First-principles data

Task: estimate the r²SCAN result for the (11-20) surface of TiCrC2 (space group R-3m) (4.4 Å film).
Answer: surface energy γ 3.12 J/m^2

Task: estimate the PBE+D3(BJ) result for the point defect Pb_Ga (site 1 of 2) in epsilon-GaTe (space group P6̄m2, #187) (1 in every 16 substituted) (remark: doubtful: the moment doesn't fit the electron count, so bands are partly filled on this k-mesh).
Answer: total spin magnetic moment of the cell 0.556 μB and largest atomic spin magnetic moment 0.061 μB

Task: estimate the MACE-MPA-0+D3(BJ) (machine-learned potential) result for a two-dimensional crystal of NiTiCl₆ (space group R3, #146) (2-layer).
Answer: cleavage energy 0.16 J/m^2

Q: What does PBE give for N substituting for As in zinc-blende InAs (space group F-43m) (1 in 16)?
A: The energy of substitution is 1.54 eV.